First-principles data

compound	space group	system	method	remark	substitution energy E$_{sub}$ [eV]
YP$_{5}$	P2$_{1}$/m	point defect Hf$_{Y}$, 1 in 6	WC	doubtful: it includes the strain energy of another functional's geometry	1.06
CaMgCu	P2$_{1}$/c	point defect In$_{Mg}$, 1 in 8	HSE06	-	-0.69
MoP$_{2}$	Cmc2$_{1}$	point defect Lu$_{Mo}$, 1 in 12	HSE06	doubtful: it includes the strain energy of another functional's geometry	0.98
Ti$_{3}$Fe$_{8}$Al	P3m1	point defect Ta$_{Ti}$ (next to 1 Al, 12 Fe and 3 Ti), 1 in 9	optPBE-vdW	doubtful: it includes the strain energy of another functional's geometry	0.27
Au$_{2}$Ag$_{7}$	P$\bar{6}$2m	point defect Pt$_{Ag}$ (11-fold site), 1 in 21	vdW-DF2	doubtful: it includes the strain energy of another functional's geometry	-0.10
GaAl$_{4}$P$_{2}$As$_{3}$	Cm	point defect Ge$_{Al}$ (site 3 of 4), 1 in 12	PET-MAD-S 1.6+D3(BJ) (machine-learned potential)	-	1.38
ilmenite-type ZnSnO$_{3}$	-	point defect Ti$_{Sn}$, 1 in 8	HSE06	-	-4.57
hcp Ru	P63/mmc	Be substituting for Ru, 1 in 36	PBEsol	-	0.60
L12 TiAl$_{3}$	-	point defect Pb$_{Al}$, 1 in 24	TM	doubtful: it includes the strain energy of another functional's geometry	2.01
A15 Mo$_{3}$Al	-	point defect Zn$_{Al}$, 1 in 8	PET-MAD-S 1.6 (machine-learned potential)	-	0.96
CsCl-type KF	-	point defect Br$_{F}$, 1 in 16	TM	-	3.02
BaTiO$_{3}$	C222$_{1}$	point defect Sr$_{Ba}$ (site 1 of 2), 1 in 6	MACE-MPA-0 (machine-learned potential)	-	0.01
argutite (GeO$_{2}$)	-	point defect Ir$_{Ge}$, 1 in 8	r2SCAN+D3(BJ)	-	3.37
chalcopyrite CdSnAs$_{2}$	-	point defect Rh$_{Sn}$, 1 in 8	PBEsol	-	1.01
BaSrCaFeO$_{6}$	F$\bar{4}$3m	point defect Sc$_{Ca}$, 1 in 4	MS-B86bl	doubtful: it includes the strain energy of another functional's geometry	-3.52
La$_{2}$Pd$_{4}$As$_{3}$P	P$\bar{4}$m2	point defect Au$_{Pd}$ (site 1 of 3), 1 in 16	PBEsol	-	0.79
Hf5Rh4Zn	P4/mmm	Nb substituting for Hf (site 1 of 3), 1 in 20	r²SCAN	doubtful	1.20
Sc$_{2}$In$_{3}$Ga$_{3}$N$_{8}$	P3m1	point defect Cd$_{Ga}$ (site 1 of 3), 1 in 12	r²SCAN	-	3.06
Ag2SnTe3	Cc	Se substituting for Te (site 3 of 3), 1 in 18	PET-OMat-S (machine-learned potential)	-	-0.15
V3CrMn	C2/c	Cu substituting for Mn, 1 in 6	HSE06	-	-0.30
Cs2VF6	Fm-3m	Fe substituting for V, 1 in 4	r2SCAN+rVV10	doubtful: the run may have ended in a false, metastable or unconverged electronic or spin state	2.95
Y$_{4}$As$_{3}$Te	P6$_{3}$/mmc	point defect Se$_{Te}$, 1 in 6	LDA	doubtful: it includes the strain energy of another functional's geometry	-0.60
NbRhAs2	Pnma	Co substituting for Rh, 1 in 8	r2SCAN+rVV10	-	0.84
AgGa$_{2}$Se$_{4}$	P$\bar{4}$2m	point defect Mn$_{Ag}$, 1 in 4	r²SCAN	-	-1.85
LaPt4Ag	F-43m	In substituting for Ag, 1 in 8	BEEF-vdW	doubtful: it includes the strain energy of another functional's geometry	-0.79
Hf$_{3}$TiAl$_{8}$	R3m	point defect Zr$_{Hf}$ (next to 12 Al, 1 Hf and 3 Ti), 1 in 12	PBEsol	-	-0.28
Nb$_{5}$Si$_{3}$	Fmmm	point defect Mn$_{Si}$ (site 2 of 3), 1 in 12	PBEsol	-	2.84
Mg$_{14}$ZrAl	Amm2	point defect Ag$_{Mg}$ (site 5 of 7), 1 in 28	PBEsol	-	-0.39
cubic CsYbBr$_{3}$	Pm$\bar{3}$m	point defect Cl$_{Br}$, 1 in 24	SevenNet-l3i5 (machine-learned potential)	-	-0.39
La$_{10}$Sn$_{4}$O$_{3}$	I4/mmm	point defect Al$_{Sn}$ (9-fold site), 1 in 8	r²SCAN	-	1.45
TiSn$_{3}$S$_{8}$	P3m1	point defect Sb$_{S}$ (site 7 of 8), 1 in 24	LDA	doubtful: it includes the strain energy of another functional's geometry	2.09
T′-phase La$_{2}$CuO$_{4}$	-	point defect Si$_{Cu}$, 1 in 5	vdW-DF	doubtful: it includes the strain energy of another functional's geometry	-4.34